Calculated properties

HfSiO4 (I41/amd), Ti on Hf's site next to interstitial H, charge +1, C1 symmetry, local vibrational mode: the 2nd highest of 4, a bend or wag of H across its bond to O | PBEsol at r2SCAN's lattice (remark: may lie within the host's longitudinal optical band) | ν_harm 1122 1/cm
Ge(110) surface with all other sites capped by H, band of the Ge-H stretch of GeH bonded to three Ge (one mode per cell) at the reacting site before the step SiH2Cl2(g) → SiHCl2* + H* (at two bonded surface atoms (bare Ge and bare Ge)), 1.4 nm² cell | rev-vdW-DF2 | ν̃_harm 1924 1/cm
amorphous HfO2 with 6.7 OH per nm², band of the bend of OH bonded to two Hf (the highest in wavenumber of 5 such; one mode per cell), 1.2 nm² cell | r2SCAN+rVV10 (remark: such values missed their lab check in r2SCAN+rVV10; one small patch, and a learned potential made the glass) | ν̃_harm 1318 1/cm | harmonic wavenumber with deuterium substituted for hydrogen 955 1/cm
β-trisilicon tetranitride, Mg_Si–H_i complex, charge 0, Cs symmetry, local vibrational mode: the highest of 3 found about its light atoms, mainly a stretch of N-H | PBEsol at r2SCAN's lattice | ν_harm 3204 1/cm
alpha-quartz silicon(IV) oxide, B_Si–Mg_Si complex, charge 0, C1 symmetry, local vibrational mode: the 2nd highest of 4 | RPBE at r2SCAN's lattice (remark: its lab check passed, but had no case like this) | ν_harm 1290 1/cm
gaseous MnO2F, name: fluorodioxomanganese | ωB97X-D3(BJ) (remark: a ground state's spin is unsure) | harmonic normal-mode frequency no. 1 of 6 counted from the lowest 148 1/cm | harmonic normal-mode frequency no. 2 of 6 counted from the lowest 231 1/cm | harmonic normal-mode frequency no. 3 of 6 counted from the lowest 347 1/cm | harmonic normal-mode frequency no. 4 of 6 counted from the lowest 732 1/cm | harmonic normal-mode frequency no. 5 of 6 counted from the lowest 1083 1/cm | harmonic normal-mode frequency no. 6 of 6 counted from the lowest 1131 1/cm
(2×1) reconstruction of clean Si(001), gain peak (mostly the Ge-H stretch of GeH bonded to three Si) in the infrared difference spectrum (after less before, reacting groups only, field normal to the surface, 20 cm-1 line width) of the step PH3(g) → PH2* + H* (at the two atoms of one dimer (bare Si and bare Ge)), 2.4 nm² cell | r2SCAN+rVV10 (remark: the product may have lower forms) | ν̃_harm 2082 1/cm
NH2/H-terminated AlN(10-10) (one NH2 on each surface Al, one H on each surface N), band of the N-H stretch of weakly hydrogen-bonded NH bonded to three Al (one mode per cell) at the reacting site after the step N-H* + HfCl4 → N-HfCl3* + HCl, 0.9 nm² cell | rev-vdW-DF2 (remark: the product may have lower forms) | ν̃_harm 3234 1/cm
4H-carborundum (P6_3mc), C_Si–Sc_Si complex, 4H polytype, charge 0, Cs symmetry, local vibrational mode: the 2nd highest of 4 | PBEsol at r2SCAN's lattice (remark: may lie within the host's longitudinal optical band) | ν_harm 990 1/cm
gaseous MoO2H⁻, triplet, anion of: hydridodioxomolybdenum | ωB97X-D3(BJ) | harmonic normal-mode frequency no. 1 of 6 counted from the lowest 140 1/cm | harmonic normal-mode frequency no. 2 of 6 counted from the lowest 288 1/cm | harmonic normal-mode frequency no. 3 of 6 counted from the lowest 622 1/cm | harmonic normal-mode frequency no. 4 of 6 counted from the lowest 916 1/cm | harmonic normal-mode frequency no. 5 of 6 counted from the lowest 968 1/cm | harmonic normal-mode frequency no. 6 of 6 counted from the lowest 1679 1/cm
gaseous SnOI⁻, singlet, anion of: iodooxotin | ωB97X-D3(BJ) | harmonic normal-mode frequency no. 1 of 3 counted from the lowest 114 1/cm | harmonic normal-mode frequency no. 2 of 3 counted from the lowest 165 1/cm | harmonic normal-mode frequency no. 3 of 3 counted from the lowest 814 1/cm
pristine Ru(0001), band of the N-H stretch of NH bonded to N and two Ru (one mode per cell) at the reacting site after the step N2H4 → NHNH2* + H* (N2H4 dissociates at a bond to H), 1.0 nm² cell | rev-vdW-DF2 (remark: such values missed their lab check in r2SCAN+rVV10; the product may have lower forms) | ν̃_harm 3294 1/cm
H-terminated Si0.5Ge0.5(100)-(2×1) (one H per dimer atom), gain peak (mostly the antisymmetric C-H stretch of CH3 bonded to N; the lower in wavenumber of 2 such) in the infrared difference spectrum (after less before, reacting groups only, field normal to the surface, 20 cm-1 line width) of the step Si-H* + Hf(NMe2)4 → Si-Hf(NMe2)3* + HNMe2, 1.2 nm² cell | r2SCAN+rVV10 (remark: one random arrangement of the alloy; the product may have lower forms) | ν̃_harm 2985 1/cm
wurtzite GaN (P63mc), Li on Ga's site next to interstitial H, charge -1, C3v symmetry, local vibrational mode: the 2nd highest of 6, a bend or wag of H across its bond to N, 2-fold degenerate | HSE06 at r2SCAN's lattice | ν_harm 845 1/cm
ordered Hf0.5Zr0.5O2 (Pc), C_O–H_i complex, polar orthorhombic phase, Hf and Zr in alternate (001) planes, charge -1, at a 4-fold site of O, C1 symmetry, local vibrational mode: the 2nd highest of 3, a bend or wag of H across its bond to C | RPBE at r2SCAN's lattice | ν_harm 1002 1/cm
hydroxylated MgO(111), with 13.1 bridging OH per nm², band of the bend of OH bonded to Hf and three Mg (the higher in wavenumber of 2 such; one mode per cell) at the reacting site after the step O-H* + HfCl4 → O-HfCl3* + HCl, 0.9 nm² cell | rev-vdW-DF2 (remark: such values missed their lab check in r2SCAN+rVV10; the product may have lower forms) | ν̃_harm 870 1/cm